Computed values

compound  system  theory  remark  EB(O 1s) − ⟨EB(O 1s, defect-free film)⟩ [eV]
InGaZnO4 (amorphous)  O atom (neighbours Ga at 1.83 Å (which has 4 O), Zn at 1.97 Å (4 O), Zn at 2.04 Å (4 O), In at 2.41 Å (5 O); 2.52 Å from the defect) at interstitial H (charge -1; as H on metal; nearest metals In at 1.9 Å, Zn at 2.1 Å, Ga at 2.1 Å, Zn at 2.3 Å and In at 3.1 Å)  r2SCAN ΔSCF  not checked against measurements; a learned potential made the glass; usually not the lowest form at this charge; without the cell's charged background, about 0.2 eV higher per unit of positive charge  0.14